Computed values

formula; system; theory; remark; ¹⁷O C_Q [MHz]; asymmetry parameter η of the electric field gradient tensor
amorphous InGaZnO4; "O atom (bonded to 3 In and 1 Zn; 3.51 Å from the defect) at interstitial H (charge -1; as a hydroxyl; nearest metals In at 2.6 Å, Zn at 2.6 Å, Ga at 2.7 Å, In at 2.7 Å and In at 2.7 Å)"; r²SCAN; "such values missed their lab check; a learned potential made the glass; metals trap two of the electrons, and in HSE06 such forms are almost never as stable as charge +1"; -2.69; 0.54